[GW (G0W0 from r2SCAN)] Ba2Nb2O7 [#36]: calculated Eg = 4.59 eV
[HSE06] PtCuAu3 [#15]: calculated Eg = 0.00 eV
[HSE06] C5H13NO [#14]: calculated Eg = 6.56 eV
[HSE06] Y2MgPtO6 [#146]: calculated Eg = 4.06 eV
[HSE06] TlNpVO6 [#5]: calculated Eg = 3.21 eV
[HSE06] Nb2PdSe4S2 [#12]: calculated Eg = 0.00 eV
[r2SCAN+U] Mn3Fe2Cr(PO4)6 [#1]: calculated Eg = 0.45 eV
[r2SCAN] NaEuGeO4 [#62]: calculated Eg = 0.50 eV
[r2SCAN+rVV10] Ba2BiSe4 [#55]: calculated Eg = 0.00 eV
[HSE06] Na3La2(BO3)3 [#38]: calculated Eg = 5.49 eV
[HSE06] Ba2SrGa2Sn2 [#71]: calculated Eg = 0.00 eV
[r2SCAN] SrGa4S7 [Pmn21]: calculated Eg = 3.15 eV
[HSE06] Rb2Pd3Se4 [#70]: calculated Eg = 1.62 eV
[r2SCAN] Au2GeBi2 [#2]: calculated Eg = 0.00 eV
[r2SCAN] La2MnIr4Ga3 [P-4m2]: calculated Eg = 0.00 eV
[HSE06] WMoSe3S [P3m1]: calculated Eg = 0.62 eV